First-principles data

Ba3RuNb4O15 (P4/mbm, No. 127) by r2SCAN meta-GGA => magnetic moment per atom 0.0 Bohr magnetons per atom
CsInO2 (I-42d, No. 122) by r2SCAN+rVV10 => magnetic moment per atom 0.0 Bohr magnetons per atom
Cu4O (Cmme, No. 67) by r2SCAN meta-GGA => magnetic moment per atom 0.0 Bohr magnetons per atom
InW2N5 (P2/m, No. 10) by r2SCAN meta-GGA => magnetic moment per atom 0.0 Bohr magnetons per atom
InZr3N5 (Cmcm) by r2SCAN+rVV10 => magnetic moment per atom 0.0 Bohr magnetons per atom
FeSc3O6 (Ia-3, No. 206) by HSE06 hybrid DFT => magnetic moment per atom 0.0 Bohr magnetons per atom
ScGaHfO5 (C2/c, No. 15) by r2SCAN meta-GGA => magnetic moment per atom 0.0 Bohr magnetons per atom
ScZrPt2GeAs (P21/m, No. 11) by r2SCAN+D4 => magnetic moment per atom 0.0 Bohr magnetons per atom
Ba4MgZnIr2O12 (P21/m, No. 11) by r2SCAN meta-GGA => magnetic moment per atom 0.0 Bohr magnetons per atom
Ti8O13 (R-3, No. 148) by r2SCAN+U => magnetic moment per atom 0.0 Bohr magnetons per atom
NaAlTe2 (Pmc21) by r2SCAN meta-GGA => magnetic moment per atom 0.0 Bohr magnetons per atom
Ag2Ir2O5 (P1, No. 1) by r2SCAN meta-GGA => magnetic moment per atom 0.0 Bohr magnetons per atom
Ir4Ge3 (P21/m, No. 11) by r2SCAN meta-GGA => magnetic moment per atom 0.0 Bohr magnetons per atom
Sb2SeBr (R-3m) by r2SCAN+D4 => magnetic moment per atom 0.0 Bohr magnetons per atom
Ag2GaAlO4 (Pnnm, No. 58) by r2SCAN meta-GGA => magnetic moment per atom 0.0 Bohr magnetons per atom
Cu2CrV3S8 (R-3m, No. 166) by r2SCAN+rVV10 => magnetic moment per atom 0.5 Bohr magnetons per atom